Crystal; Symmetry; Case; Functional; Remark; E_surf [J/m2]
Hf2Ti2C3N(11-20) surface; No. 166; 7.9 Å slab; HISS; doubtful: it includes the strain energy of another functional's geometry; 3.6
V3W2Mo3(010) surface; No. 71; 8.7 Å slab; GGA-PBEsol; -; 3.2
YRh3P(100) surface; No. 107; 7.9 Å slab; SG4; doubtful: it includes the strain energy of another functional's geometry; 1.9
HfSnS2(10-10) surface; No. 166; 10.0 Å slab; PET-MAD-S 1.6 (machine-learned potential); -; 1.0
BeZnS2(11-20) surface; No. 8; 3.6 Å slab; CHGNet 0.3.0+D3(BJ) (machine-learned potential); -; 0.5
MnFeHfSi2(100) surface; No. 119; 3.7 Å slab; SevenNet-l3i5 (machine-learned potential); -; 2.3
BaSrCdPBi(110) surface; No. 36; 13.3 Å slab; HISS; doubtful: it includes the strain energy of another functional's geometry; 0.7
CaLaPTe(11-20) surface; No. 160; 6.5 Å slab; HSE; -; 1.0
SrYZn2Ga2; P-3m1; (11-20) surface, 8.9 Å film; HSE; doubtful: it includes the strain energy of another functional's geometry; 1.2
Ti6Sn2O; Fm-3m; (111) surface, 14.3 Å film; HSE; doubtful: it includes the strain energy of another functional's geometry; 1.6
WRu2Zn(110) surface; No. 123; 4.3 Å slab; r2SCAN+D3(BJ)-ATM; -; 2.7
BaPdS2; Cmcm; (110) surface, 5.7 Å film; HSE; -; 0.3
orthorhombic GdF3(010) surface; -; 3.5 Å slab; SevenNet-l3i5 (machine-learned potential); -; 0.4
Pt3Cu4(100) surface; No. 139; 5.5 Å slab; MEAM (force field); -; 1.5
FeNi5; Cmmm; (010) surface, 15.6 Å film; r²SCAN; doubtful: it includes the strain energy of another functional's geometry; 2.5
Fe3Ge; Fm-3m; (110) surface, 4.0 Å film; HSE; doubtful: it includes the strain energy of another functional's geometry; 1.3
RbMgCrBr6; P312; (11-20) surface, 13.3 Å film; HSE; -; 0.2
In2GaPSb2(100) surface; No. 119; 8.7 Å slab; PET-MAD-S 1.6 (machine-learned potential); -; 0.5
HfGe(001) surface; No. 225; 10.7 Å slab; WC; doubtful: it includes the strain energy of another functional's geometry; 1.1
LuPtAl(100) surface; No. 62; 10.0 Å slab; GGA-PBEsol; -; 1.6
LaRhGe; P63/mmc; (11-20) surface, 6.4 Å film; HSE; doubtful: it includes the strain energy of another functional's geometry; 1.3
NaBeP; P4/nmm; (100) surface, 13.1 Å film; sX-LDA; doubtful: it includes the strain energy of another functional's geometry; 0.7
Mg3RuPd2Sn3(10-10) surface; No. 189; 13.1 Å slab; r2SCAN+SOC; doubtful: it includes the strain energy of another functional's geometry; 1.1
Pb3Sn2SeTe4; I4/mmm; (110) surface, 6.3 Å film; r²SCAN; -; 0.1